Calculated properties

Crystal	System	Functional	Remark	Result
dissociation of adsorbed NH₃ into adsorbed NH₂ and H on Cu(111)	-	harmonic transition-state theory on RPBE//rev-vdW-DF2	-	log10 of the forward rate constant in s⁻¹ (200 °C) -4.1; log10 of the forward rate constant in s⁻¹ (300 °C) -1.2; log10 of the forward rate constant in s⁻¹ (400 °C) 0.9; log10 of the backward rate constant in s⁻¹ (300 °C, per site at unit coverages) 5.2; log10 of the reaction probability per collision from the gas (300 °C) -14.9
dissociation of adsorbed Al(CH₃)₂F into adsorbed Al(CH₃)₂ and an adsorbed F atom on Al-terminated γ-TiAl(110)	-	harmonic transition-state theory on rev-vdW-DF2	this method missed its lab check on barriers	log10 of the forward rate constant in s⁻¹ (200 °C) 7.3; log10 of the forward rate constant in s⁻¹ (300 °C) 8.3; log10 of the forward rate constant in s⁻¹ (400 °C) 9.0; log10 of the backward rate constant in s⁻¹ (300 °C, per site at unit coverages) 12.0; log10 of the reaction probability per collision from the gas (300 °C) 0.0
BH₂OCH(CH₂N(CH₃)₂)(CH₃)* → dmap* + BH₂* on Ni(111)	dmap: 1-dimethylamino-2-propoxide	harmonic transition-state theory on RPBE//rev-vdW-DF2	-	log10 of the forward rate constant in s⁻¹ (200 °C) -0.7; log10 of the forward rate constant in s⁻¹ (300 °C) 1.7; log10 of the forward rate constant in s⁻¹ (400 °C) 3.4; log10 of the backward rate constant in s⁻¹ (300 °C, per site at unit coverages) 6.0; log10 of the reaction probability per collision from the gas (300 °C) -15.8
splitting of surface-bound CH₃OH into surface-bound CH₂OH and one hydrogen adatom on the nickel/silicon-terminated (010) face of NiSi (b the shortest axis, c the longest)	-	harmonic transition-state theory on RPBE//rev-vdW-DF2	-	log10 of the forward rate constant in s⁻¹ (200 °C) -2.1; log10 of the forward rate constant in s⁻¹ (300 °C) 0.3; log10 of the forward rate constant in s⁻¹ (400 °C) 2.1; log10 of the backward rate constant in s⁻¹ (300 °C, per site at unit coverages) -1.0; log10 of the reaction probability per collision from the gas (300 °C) -14.3
MoSi₂(101̄1) surface reaction SiBrI₂* → SiBrI* + I* (hexagonal crystal structure, Si-terminated slab)	-	harmonic transition-state theory on RPBE//rev-vdW-DF2	the surface itself rearranges	log10 of the forward rate constant in s⁻¹ (200 °C) 12.0; log10 of the forward rate constant in s⁻¹ (300 °C) 12.2; log10 of the forward rate constant in s⁻¹ (400 °C) 12.3; log10 of the backward rate constant in s⁻¹ (300 °C, per site at unit coverages) 5.0
reaction PhEt* + O* → cyclo[C(CHCH3)CHCHCHCHCH]* + OH* on Ru(10-11)	PhEt: ethylbenzene	harmonic transition-state theory on RPBE//rev-vdW-DF2	-	log10 of the forward rate constant in s⁻¹ (200 °C, per site at unit coverages) -0.7; log10 of the forward rate constant in s⁻¹ (300 °C, per site at unit coverages) 1.7; log10 of the forward rate constant in s⁻¹ (400 °C, per site at unit coverages) 3.5; log10 of the backward rate constant in s⁻¹ (300 °C, per site at unit coverages) 2.5
reaction Ir(CH3C(O)CHC(CH2)O)* → Ir* + CH3C(O)CHC(CH2)O* on Si-terminated IrSi(011) (axes b < a < c)	-	harmonic transition-state theory on optB88-vdW//rev-vdW-DF2	the same calculation in rev-vdW-DF2 missed its lab check on barriers; the surface itself rearranges; the barrier may be too low, as DFT didn't follow the whole path; DFT didn't follow the whole path	log10 of the forward rate constant in s⁻¹ (200 °C) 3.7; log10 of the forward rate constant in s⁻¹ (300 °C) 5.3; log10 of the forward rate constant in s⁻¹ (400 °C) 6.5; log10 of the backward rate constant in s⁻¹ (300 °C, per site at unit coverages) 5.9
HF_ads → F_ads + H_ads on tetragonal-phase WSi₂(112), Si-terminated	-	harmonic transition-state theory on rev-vdW-DF2	this method missed its lab check on barriers	log10 of the forward rate constant in s⁻¹ (200 °C) 9.1; log10 of the forward rate constant in s⁻¹ (300 °C) 9.5; log10 of the forward rate constant in s⁻¹ (400 °C) 9.8; log10 of the backward rate constant in s⁻¹ (300 °C, per site at unit coverages) -7.5; log10 of the reaction probability per collision from the gas (300 °C) -2.3
CH₃CH(CH₃)OH* → CH₃CH(CH₃)O* + H* on the Si-terminated C54-TiSi₂(111) surface	-	harmonic transition-state theory on r²SCAN+rVV10//rev-vdW-DF2	the same calculation in rev-vdW-DF2 missed its lab check on barriers	log10 of the forward rate constant in s⁻¹ (200 °C) 9.3; log10 of the forward rate constant in s⁻¹ (300 °C) 9.8; log10 of the forward rate constant in s⁻¹ (400 °C) 10.2; log10 of the backward rate constant in s⁻¹ (300 °C, per site at unit coverages) 1.5; log10 of the reaction probability per collision from the gas (300 °C) -1.9
dissociation of adsorbed N₂H₄ into 2 adsorbed NH₂ on Mo(110) at a F precoverage of 10.7 nm⁻²	lateral cell area: 1.12 nm²	harmonic transition-state theory on RPBE//rev-vdW-DF2	the layer has a lower arrangement that the search missed	log10 of the forward rate constant in s⁻¹ (200 °C) 5.1; log10 of the forward rate constant in s⁻¹ (300 °C) 6.6; log10 of the forward rate constant in s⁻¹ (400 °C) 7.7; log10 of the backward rate constant in s⁻¹ (300 °C, per site at unit coverages) -10.0
the reaction CH2CHC(O)CHCCC* + O* → CH2CC(O)CHCCC* + OH* on Ir(211)	-	harmonic transition-state theory on r²SCAN+rVV10//rev-vdW-DF2	the same calculation in rev-vdW-DF2 missed its lab check on barriers; the barrier may be far too high, as the path may not begin at the reactant's lowest pose	log10 of the forward rate constant in s⁻¹ (200 °C, per site at unit coverages) -10.4; log10 of the forward rate constant in s⁻¹ (300 °C, per site at unit coverages) -6.1; log10 of the forward rate constant in s⁻¹ (400 °C, per site at unit coverages) -3.1; log10 of the backward rate constant in s⁻¹ (300 °C, per site at unit coverages) -3.2
reaction cyclo[C(CH3)(O)CHCHCHCH]* → (MeCp)* + O* on Rh(111)	-	harmonic transition-state theory on rev-vdW-DF2	this method missed its lab check on barriers	log10 of the forward rate constant in s⁻¹ (200 °C) 8.3; log10 of the forward rate constant in s⁻¹ (300 °C) 9.1; log10 of the forward rate constant in s⁻¹ (400 °C) 9.7; log10 of the backward rate constant in s⁻¹ (300 °C, per site at unit coverages) 0.4